First-principles data

formula	symmetry	functional	transverse acoustic velocity vT in polycrystalline form [km/s]	θD from elastic constants [K]
Mg2Bi2S4BrCl	Cm	DFT (PBEsol)	2.212	258.1
Cd5S3Te2	C2, #5	DFT (PBEsol)	1.721	189.7